Task: estimate the DFT (PBEsol) result for Y2Pd6In [P-3m1].
Answer: calculated band gap 0.00 eV

Q: What does r2SCAN meta-GGA give for a (100) slab of CaLa$_2$Pd (around 11 Å in thickness, indices relative to the ordered structure's axes)?
A: The calculated band gap is 0.00 eV.